First-principles data

| compound | space group | functional | result |
|---|---|---|---|
| orthorhombic Sr2ZnP2 | Ibam | r2SCAN+rVV10 | electron mass (along b) 0.37 m_e; electron mass (along c) 0.85 m_e; electron mass (along a) 1.5 m_e |
| KLiNpBr5 | C2/c | r2SCAN+rVV10 | electron mass (along c) 34 m_e |